First-principles data

Calculations on Hf2V3Pt (R-3m) with hybrid DFT (HSE06) yield a heat of formation of -0.5 eV per atom.

Calculations on CaLaRu2Sn2 (P4mm) with hybrid DFT (HSE06) (remark: doubtful: it includes the strain energy of another functional's geometry) yield a heat of formation of -0.6 eV per atom.

Calculations on Li2MgZnH6 (R3) with hybrid DFT (HSE06) yield a heat of formation of -0.2 eV per atom.

With TM, we obtain for AuCu6Si (P-6m2) (remark: doubtful: it includes the strain energy of another functional's geometry) a heat of formation of -0.1 eV per atom.

Calculations on H3OI (R3m) with SCAN+rVV10 (remark: doubtful: it relaxed to a cell whose proportions differ from the given one's by over 8%) yield a heat of formation of -0.8 eV per atom.

Calculations on Au3AgZn4 (R-3m) with MS-B86bl (remark: doubtful: it includes the strain energy of another functional's geometry) yield a heat of formation of -0.2 eV per atom.

With DFT (r2SCAN), we obtain for CsAuMnTe2 (Cmme) (remark: not the ground state) a heat of formation of -0.7 eV per atom.

With DFT-PBEsol, we obtain for Mn3Pb (P63/mmc) a heat of formation of 0.4 eV per atom.

Calculations on Hf4AgZn (P4/mmm) with MACE-MPA-0 (machine-learned potential) yield a heat of formation of -0.2 eV per atom.

Calculations on fluorite-type PtSn2 with RPA@r2SCAN yield a heat of formation of -0.5 eV per atom.

With DFT (LDA), we obtain for In2S2Te (I41md) a heat of formation of -0.5 eV per atom.

Calculations on TaNbMo3 (R3m) with DFT-PBEsol yield a heat of formation of -0.1 eV per atom.

Calculations on Ta2Ru (P-3m1) with MS-B86bl (remark: doubtful: it includes the strain energy of another functional's geometry) yield a heat of formation of -0.3 eV per atom.

Calculations on ordered Al0.5In0.5GaS2Se (P1) with DFT (r2SCAN) yield a heat of formation of -0.9 eV per atom.

With r2SCAN+D3(BJ), we obtain for ordered Ga0.75Al0.25P0.25Sb0.75 (Pmm2) (remark: doubtful: it includes the strain energy of another functional's geometry) a heat of formation of -0.3 eV per atom.

With PET-OMAD-S (machine-learned potential), we obtain for Zr5Nb3 (P4/mmm) a heat of formation of 0.1 eV per atom.